crystal; symmetry; system; method; remark; magnetic moment per atom [μB/atom]; observed
YCuF6; R-3; -; DD-RSH-CAM; -; 0.25; -
tetragonal Pt6FeCr; No. 123; +1.6% biaxial strain in the (110) plane, other dimensions held; r2SCAN; -; 1.03; -
tetragonal TaFeLaBaO6; No. 82; -1.6% uniaxial strain along [100]; r2SCAN; -; 0.40; -
monoclinic Ni2FePt2Si2; No. 12; spins parallel; PBEsol; -; 0.29; -
rhombohedral caesium hexafluoroosmate(V) (CsOsF6); No. 166; +1% uniaxial strain along [1-100]; PBEsol; -; 0.38; -
monoclinic MnY2Mg2S6; No. 12; on the lattice of Mg2Sc2MnS6; TASK; -; 0.45; -
CoNiCu3Al5; P4mm; -; r2SCAN; -; 0.07; -
trigonal IrMo2O6; No. 164; at 5 GPa; r2SCAN; not the ground state; 0.44; -
Ta3Fe5; Cmmm; -; PBEsol; -; 0.43; -
cubic IrFe4Ti; No. 216; spins parallel; TM; -; 1.30; -
monoclinic Mn2TiTe6; No. 12; +3% shear strain between [010] and [001]; rev-vdW-DF2; -; 0.54; -
MnPtNiGa; F-43m; at 8 GPa; LDA; -; 0.97; -
orthorhombic AlCo3Ti2; No. 65; -; r2SCAN; -; 0.33; -
LaMn2GeSi; I4mm; -; PBEsol+SOC; -; 0.70; -
trigonal Ni2RuV2Si4; No. 156; -; LDA; -; 0.06; -
tetragonal BiNiPd6; No. 123; -2% uniaxial strain along [001]; LDA; -; 0.09; -
orthorhombic VTaO4; No. 31; -; SCAN; -; 0.33; -
cubic AuCr2Se4; No. 227; spins up-up-down-down; MVS; -; 0.00; -
GaCo2Zr Heusler alloy; -; -1% biaxial strain in the (001) plane; r2SCAN; -; 0.26; -
tetragonal NiCo; No. 129; -; optB86b-vdW; -; 1.09; NiCo (Fm-3m): saturation moment per atom 1.2 μB (extrapolated to 0 K and infinite field, magnetic induction)
Ti3TaRu3Co; P4mm; -; r2SCAN; -; 0.22; -
tetragonal GaAlCo6; No. 123; -; rMS-RPBEl; -; 1.08; -
CoRuF6; P312; -; r2SCAN; -; 0.62; -
monoclinic MnGeSe4; No. 12; on the lattice of MnGeS4; r2SCAN; -; 0.47; -
tetragonal IrErSi3; No. 107; -0.8% uniaxial strain along [001]; PBEsol+SOC; -; 0.48; -
tetragonal PtCo5Mn2; No. 99; +3% biaxial strain in the (110) plane; r2SCAN; -; 2.09; -
rhombohedral VCr2CdO6; No. 146; R3 order with 38% unlike pairs; r2SCAN; -; 0.70; -
VLuO3 perovskite; -; at 5 GPa; HSE06; -; 0.40; -
tetragonal Cu3Ti2; No. 139; +2.25% shear strain between [001] and [100]; r2SCAN; -; 0.28; -
tetragonal ZnMnLa2As2S2; No. 115; +1% biaxial strain in the (100) plane; HSEsol; -; 0.00; -
orthorhombic lanthanum cobaltate (LaCoO3); No. 74; at 3 GPa; SOGGA; -; 0.22; LaCoO3 (phase not stated): saturation moment per atom 0.12 μB (10 K, tensile-strained epitaxial film on LSAT(110), magnetization curve)
triclinic C16Co2F24Se8; No. 2; -; PBEsol+SOC; -; 0.04; -